Simulation summary

SiMe2(NMe2)2 adsorbed on Si0.5Ge0.5(100), with OH on each dimer's Si and H on its Ge, on alternate sides of the row, coverage 0.82 × 10¹⁴ cm⁻², molecular state; r2SCAN+rVV10 (remark: not checked against measurements; one random arrangement of the alloy); binding energy to the surface (negative if bound) -0.90 eV
the reaction CH2N* → CH2* + N* on Si-terminated Mo3Si(110); optB88-vdW//rev-vdW-DF2 (remark: not checked against measurements); energy change of the surface reaction, each species adsorbed on its own 0.35 eV
a-InGaZnO (In:Ga:Zn = 10:1:1), In atom (neighbours O at 2.08, 2.14, 2.17, 2.21, 2.27 and 2.31 Å; nearest metal In at 3.21 Å; 4.69 Å from the defect) at an O vacancy (charge +1; the missing O was bonded to 4 In; nearest metals In at 2.2 Å, In at 2.2 Å, In at 2.3 Å, In at 2.3 Å and In at 3.4 Å); DFT-r2SCAN (remark: not checked against measurements; a learned potential made the glass; it may ionize in a larger cell; this method's Ga and In couplings were 30 to 70% too small in two measured radicals; the isotropic part lacks core polarization; this form is never the stable one in HSE06); A_iso(¹¹⁵In) 170 MHz; A_min(¹¹⁵In) (hyperfine principal value of smallest magnitude) 167 MHz; ¹¹⁵In A-tensor principal value (middle by absolute value) 167 MHz; ¹¹⁵In HFCC (largest-magnitude principal component) 176 MHz
surface reaction CH3C(C)CC(CH)CH2* + O* ⟶ CH2C(C)CC(CH)CH2* + OH* on the Ru(10-15) slab; optB88-vdW//rev-vdW-DF2 (remark: not checked against measurements); energy change of the surface reaction, each species adsorbed on its own -0.04 eV